Computed values

## SrPdSb (P63/mmc), Au substituting for Pd, 1 in 12
TM results
density of states N(E) averaged over approximately EF ± 0.4 eV: 0.563 states/eV per atom

## Ga₄InTe₇ (Pmn2₁, orthorhombic), neutral tellurium vacancy (site 3 of 4), 24-atom cell, μi = μi(pure element)
MS1 results
remark: doubtful: it includes the strain energy of another functional's geometry
energy of formation: 1.17 eV

## ordered In₀.₅Al₀.₅P₀.₅Sb₀.₅ (P2₁/m, monoclinic), neutral phosphorus-on-antimony antisite defect, 32-atom supercell
MS0 results
density of states N(E) averaged over approximately EF ± 0.4 eV: 0.261 states/eV per atom

## IrFeLaSi₂ (I4̄m2, tetragonal), (100) slab, 6.1-Å-thick slab
DFT (PBEsol) results
remark: doubtful
work function φ: 3.92 eV

## Ba2CaAu (R3m), (11-20) surface, 8.9 Å film
HISS results
remark: doubtful: it includes the strain energy of another functional's geometry
surface energy γ: 0.37 J/m^2

## Sr2CaO3 (P-3m1)
HLE16 results
electron band mass: 0.67 m0

## Ta3Ru4Al (R-3m)
DFT (PBEsol) results
density of states N(E) averaged over approximately EF ± 0.4 eV: 0.772 states/eV per atom

## HfZr2S4Se2 (P3m1)
DD-RSH-CAM results
computed width of the largest electronic gap close to EF: 1.355 eV
computed occupied-unoccupied gap: 1.355 eV

## InAuBa₂O₄ (P4/mmm, tetragonal), thallium on the indium site, site fraction 1/4
HISS results
computed width of the largest electronic gap close to EF: 2.872 eV
computed occupied-unoccupied gap: 2.872 eV

## cubic perovskite potassium copper fluoride, neutral fluorine vacancy, 40-atom supercell
r²SCAN+D4 results
density of states N(E) averaged over approximately EF ± 0.4 eV: 0.327 states/eV per atom

## Zr₆N₅ (C2/m, monoclinic), (110) slab, 13.9-Å-thick slab
HSE06 hybrid DFT results
remark: doubtful: it includes the strain energy of another functional's geometry
surface energy γ: 2.33 J/m^2

## SnCu₂Te₃ (Cm, monoclinic), silicon on the tin site, site fraction 1/5
r2SCAN meta-GGA results
density of states N(E) averaged over approximately EF ± 0.4 eV: 0.160 states/eV per atom